Compound; System; Theory; Remark; Energy of the transition state relative to the neutral site alone and a free H atom [eV]
oxygen vacancy near the a-SiO2/a-InGaZnO4 interface (model 2); 5.4 Å into the amorphous SiO2 from interface 1, total charge 0, reaction: Si-Si + a free H atom → Si• + H-Si, or a bridge of H; r2SCAN+rVV10; "one path at one site in one model; a doubtful saddle; no saddle lies above both ends; not checked against measurements"; -0.05